Simulation summary

* L12 TaRh3 (Pm-3m), (111) slab, 6.7 Å thick film: DFT (PBEsol) density of states within about 0.2 eV of the Fermi level 0.999 states/eV per atom
* Rb2SnAs2 (Ibam): DD-RSH-CAM computed widest gap near the Fermi level 1.846 eV, computed gap between filled and empty levels 1.846 eV